Computed values

Task: estimate the HSE06 result for a chromium atom occupying a gallium lattice site (Cr_Ga) in 3C-GaP (charge -2, spin 5/2, about Td symmetry, nucleus: Ga with 4 P at 2.35 to 2.36 Å, 7.72 Å from the atom with the most spin, mean of 12 alike).
Answer: net spin on the atom (in its Voronoi cell) 0.003 electrons and net p spin on the atom (in its PAW sphere) 0.001 electrons

Task: estimate the DD-PBE0 on HSE06 geometries result for Pb on Ga's site in wurtzite GaN (space group P63mc) (charge 0, spin 1/2, about C3v symmetry, nucleus: Ga with 4 N at 1.92 to 1.96 Å, 3.96 Å from the atom with the most spin, mean of 6 alike).
Answer: net spin on the atom (in its Voronoi cell) 0.001 electrons

Task: estimate the HSE06 result for Al on Si's site next to Ti on Hf's site in HfSiO4 (space group I41/amd) (charge +1, spin 1, about C1 symmetry, nucleus: Ti with 8 O at 1.94 to 2.35 Å, part of the defect, 4.49 Å from the atom with the most spin).
Answer: net spin on the atom (in its Voronoi cell) -0.035 electrons, net s spin on the atom (in its PAW sphere) -0.002 electrons, net p spin on the atom (in its PAW sphere) -0.003 electrons and net d spin on the atom (in its PAW sphere) -0.034 electrons

Task: estimate the r2SCAN on HSE06 geometries result for Tc on Hf's site in monoclinic HfO2 (space group P21/c) (charge 0, spin 3/2, about C1 symmetry, nucleus: Hf with 7 O at 2.05 to 2.27 Å, 3.35 Å from the atom with the most spin).
Answer: net spin on the atom (in its Voronoi cell) 0.007 electrons

Q: What does r2SCAN on HSE06 geometries give for a carbon–zirconium defect pair (C_Si–Zr_Si) in alpha-quartz SiO₂ (charge -1, spin 1/2, about C1 symmetry, nucleus: Si with 4 O at 1.60 to 1.62 Å, 2.54 Å from the atom with the most spin) (remark: a lower, rearranged state exists)?
A: The net spin on the atom (in its Voronoi cell) is 0.003 electrons.

Q: What does DD-PBE0 on HSE06 geometries give for a magnesium–phosphorus defect pair (Mg_Si–P_Si) in 4H-SiC (4H polytype, charge +1, spin 1, on the quasi-cubic site of Si and the quasi-cubic site of Si, about C1 symmetry, nucleus: P with 4 C at 1.75 to 1.83 Å, part of the defect, 3.79 Å from the atom with the most spin)?
A: The net spin on the atom (in its Voronoi cell) is 0.002 electrons.

Task: estimate the r2SCAN on HSE06 geometries result for a tin–vacancy defect pair (Sn_Ga–Vac_As) in zinc-blende GaAs (space group F-43m, cubic) (charge +1, spin 1/2, about Cs symmetry, nucleus: Ga with 3 As at 2.48 to 2.50 Å, with the most spin) (remark: this charge is never the stable one).
Answer: net spin on the atom (in its Voronoi cell) 0.371 electrons

Task: estimate the HSE06 result for a magnesium–fluorine defect pair (Mg_In–Fᵢ) in bixbyite In₂O₃ (charge -1, spin 1/2, on the In site with 6 O at a mean 2.18 Å, about C1 symmetry, nucleus: F with 2 In at 2.13 to 2.16 Å and 1 O at 2.33 Å, part of the defect, 2.33 Å from the atom with the most spin) (remark: a lower, rearranged state exists).
Answer: net spin on the atom (in its Voronoi cell) 0.048 electrons, net s spin on the atom (in its PAW sphere) 0.001 electrons and net p spin on the atom (in its PAW sphere) 0.046 electrons

Task: estimate the HSE06 result for a zinc–nickel defect pair (Zn_Si–Niᵢ) in diamond cubic Si (charge -1, spin 1/2, about Cs symmetry, nucleus: Si with 4 Si at 2.33 to 2.36 Å, 4.52 Å from the atom with the most spin, mean of 2 alike).
Answer: net spin on the atom (in its Voronoi cell) 0.023 electrons, net s spin on the atom (in its PAW sphere) 0.003 electrons and net p spin on the atom (in its PAW sphere) 0.011 electrons

Q: What does DD-PBE0 on HSE06 geometries give for a germanium–oxygen defect pair (Ge_La–Oᵢ) in A-La₂O₃ (charge +2, spin 1/2, about C1 symmetry, nucleus: La with 7 O at 2.34 to 2.81 Å, 4.78 Å from the atom with the most spin)?
A: The net spin on the atom (in its Voronoi cell) is 0.001 electrons.

Task: estimate the r2SCAN on HSE06 geometries result for C on N's site next to Li on Al's site in wurtzite AlN (space group P63mc) (charge -2, spin 1/2, about C3v symmetry, nucleus: C with 3 Al at 1.89 Å and 1 Li at 2.21 Å, part of the defect and with the most spin).
Answer: net spin on the atom (in its Voronoi cell) 0.695 electrons

Task: estimate the HSE06 result for an iridium atom occupying a titanium lattice site (Ir_Ti) in rutile TiO₂ (space group P4₂/mnm, tetragonal) (charge 0, spin 1/2, about C2h symmetry, nucleus: Ti with 6 O at 1.92 to 1.99 Å, 3.59 Å from the atom with the most spin, mean of 4 alike).
Answer: net spin on the atom (in its Voronoi cell) 0.004 electrons and net d spin on the atom (in its PAW sphere) 0.003 electrons

Q: What does r2SCAN on HSE06 geometries give for a fluorine–nitrogen defect pair (F_O–N_O) in monoclinic ZrO₂ (charge -1, spin 1/2, on the O site with 4 Zr at a mean 2.21 Å and the O site with 3 Zr at a mean 2.09 Å, about C1 symmetry, nucleus: F with 3 Zr at 2.18 to 2.31 Å, part of the defect, 2.18 Å from the atom with the most spin)?
A: The net spin on the atom (in its Voronoi cell) is 0.010 electrons.

Q: What does r2SCAN on HSE06 geometries give for an aluminum–oxygen defect pair (Al_Y–Oᵢ) in cubic Y₂O₃ (charge +1, spin 1/2, on the Y site with 6 O at a mean 2.28 Å, about C1 symmetry, nucleus: Y with 7 O at 2.23 to 2.51 Å, 2.25 Å from the atom with the most spin) (remark: this charge is never the stable one)?
A: The net spin on the atom (in its Voronoi cell) is -0.012 electrons.

Q: What does DD-PBE0 on HSE06 geometries give for a gallium atom occupying a phosphorus lattice site (Ga_P) in zinc-blende InP (space group F-43m, cubic) (charge -1, spin 1/2, about C1 symmetry, nucleus: In with 1 Ga at 2.53 Å and 3 P at 2.57 to 2.61 Å, 2.53 Å from the atom with the most spin)?
A: The net spin on the atom (in its Voronoi cell) is 0.026 electrons.

Q: What does r2SCAN on HSE06 geometries give for a lanthanum–zinc defect pair (La_Al–Zn_Al) in alpha-Al₂O₃ (space group R-3c, rhombohedral) (charge 0, spin 1/2, about C1 symmetry, nucleus: Al with 6 O at 1.85 to 1.98 Å, 1.85 Å from the atom with the most spin)?
A: The net spin on the atom (in its Voronoi cell) is -0.005 electrons.

Task: estimate the r2SCAN on HSE06 geometries result for a boron–hafnium defect pair (B_Si–Hf_Si) in β-Si₃N₄ (space group P6₃/m, hexagonal) (charge 0, spin 1/2, about Cs symmetry, nucleus: Hf with 5 N at 1.97 to 2.62 Å, part of the defect, 2.04 Å from the atom with the most spin).
Answer: net spin on the atom (in its Voronoi cell) -0.009 electrons

Task: estimate the PBEsol on HSE06 geometries result for a bismuth–sulfur defect pair (Bi_Ge–S_Ge) in diamond-cubic Ge (at the measured lattice, charge 0, spin 1/2, about Cs symmetry, nucleus: Ge with 4 Ge at 2.44 to 2.45 Å, 2.44 Å from the atom with the most spin, mean of 2 alike) (remark: this charge is never the stable one; sensitive to the k-mesh).
Answer: net spin on the atom (in its Voronoi cell) 0.055 electrons

Q: What does r2SCAN on HSE06 geometries give for a fluorine–lanthanum defect pair (F_O–La_Hf) in ordered Hf₀.₅Zr₀.₅O₂ (space group Pc, monoclinic) (polar orthorhombic phase, Hf and Zr in alternate (001) planes, charge -1, spin 1/2, on the O site with 1 Hf and 2 Zr at a mean 2.11 Å, about C1 symmetry, nucleus: Zr with 7 O at 2.07 to 2.21 Å, 3.31 Å from the atom with the most spin)?
A: The net spin on the atom (in its Voronoi cell) is 0.102 electrons.

Task: estimate the HSE06 result for a manganese atom occupying a silicon lattice site (Mn_Si) in sinoite (Si₂N₂O) (charge +1, spin 1, about C1 symmetry, nucleus: Si with 1 O at 1.61 Å and 3 N at 1.71 to 1.77 Å, 3.07 Å from the atom with the most spin, mean of 2 alike).
Answer: net spin on the atom (in its Voronoi cell) 0.009 electrons, net s spin on the atom (in its PAW sphere) 0.002 electrons, net p spin on the atom (in its PAW sphere) 0.004 electrons and net d spin on the atom (in its PAW sphere) 0.002 electrons

Q: What does PBEsol on HSE06 geometries give for a tin–vacancy defect pair (Sn_Ge–Vac_Si) in zinc-blende Si₀.₅Ge₀.₅ (an ordered alloy, charge -1, spin 1/2, about Cs symmetry, nucleus: Si with 4 Ge at 2.40 to 2.46 Å, 4.54 Å from the atom with the most spin) (remark: sensitive to the k-mesh)?
A: The net spin on the atom (in its Voronoi cell) is -0.002 electrons.

Task: estimate the DD-PBE0 on HSE06 geometries result for an indium–indium defect pair (In_Sn–In_Sn) in rutile SnO₂ (space group P4₂/mnm, tetragonal) (charge -1, spin 1/2, about Cs symmetry, nucleus: Sn with 6 O at 2.04 to 2.07 Å, 4.89 Å from the atom with the most spin, mean of 2 alike).
Answer: net spin on the atom (in its Voronoi cell) 0.000 electrons